Calculated properties

We ran MACE-MPA-0 (machine-learned potential) on Ti3Fe2Ga (P4/mmm) and found that its C44 is 69.76 GPa, its Poisson's ratio νH in the Hill approximation is 0.320, its longitudinal acoustic velocity (polycrystalline average) is 5.970 km/s, its polycrystalline shear wave velocity is 3.072 km/s and its θD from the mean sound velocity is 427.3 K.